MoZr2N3 [P-3m1] by DFT (PBE) => average volume per atom 11.4 Å³ per atom
ordered Ni2In1.5Al1.5 [P2/m], [100] axis strained uniaxially by +1.2% by PW91 => calculated bandgap 0.00 eV